First-principles data

optB88-vdW//r²SCAN+rVV10 run on clean TiN (100) facet, reaction [C4H9S]* + LaCp3 → C5H5* + [C4H9S]La(C5H5)2 (LaCp3 = tris(cyclopentadienyl)lanthanum) at a full inhibitor layer of butanethiol (bound by BuSH → C4H9S* + ½ H2; 5.6 per nm²), 1.78 nm² surface unit cell (remark: not checked against measurements; an inhibitor lifts off the surface, over an unknown barrier; from a constrained structure, not a true saddle; the reference layer relaxed to a lower form) finished: transition-state energy relative to the separated reactants = 3.92 eV, ΔE‡ (from the adsorbed state) = 4.82 eV